Compound & Symmetry & System & Theory & Typical spacing from one iridium atom to the closest other iridium atom [Å] & Typical separation of Ir from its nearest Al neighbour [Å] & Typical spacing from one aluminum atom to the closest other aluminum atom [Å] \\
\hline
cubic Al & Fm3̄m, No. 225 & iridium atoms randomly occupying aluminum lattice sites, 12.0 per 100 lattice sites & GGA-PBEsol & 3.09 & 2.62 & 2.72 \\